Computed values

According to PBEsol0, Ge3 N8 Si2 Sn1 in Pm has a calculated largest eigenvalue gap in the neighborhood of the Fermi level of 4.378 eV and a calculated highest occupied to lowest unoccupied eigenvalue gap of 4.378 eV.
According to HSE06@PBE, O2 Si1 in Pna2_1 has a calculated largest eigenvalue gap in the neighborhood of the Fermi level of 7.512 eV and a calculated highest occupied to lowest unoccupied eigenvalue gap of 7.512 eV. When O2 Si1 (phase not stated) is measured, the band gap is 9.0 eV (300 K).
According to RPBE, V_Na[0] (site 2 of 2) in Na1 O1 in P-62m (36-atom cell) has a calculated largest eigenvalue gap in the neighborhood of the Fermi level of 2.047 eV and a calculated highest occupied to lowest unoccupied eigenvalue gap of 0.000 eV.
According to hybrid DFT (HSE06), Ba2 O6 Sn1 Ti1 in Amm2 has a calculated largest eigenvalue gap in the neighborhood of the Fermi level of 3.703 eV and a calculated highest occupied to lowest unoccupied eigenvalue gap of 3.703 eV.